DFT results

At the r2SCAN ΔSCF on r2SCAN+rVV10 geometries level, a surface Co atom (bonded to H and 9 Co, and to Si of the adsorbate; 0.1 Å above the adsorbate-free surface's top heavy atom; one of 4 alike) beside intact adsorbed Si2H6 on clean (0001) surface of cobalt (surface coverage 1.19 nm⁻²) (remark: its lab check passed, but had no case like this; partly dissociated, with a bond stretched by over 18%; its calibration, in a metal, may not carry over; at best metastable, as a reacted form is lower; about the mean of a spin-split line) shows a core-level Co 2p3/2 binding energy (from the Fermi level, calibrated to one measured line) of 778.46 eV.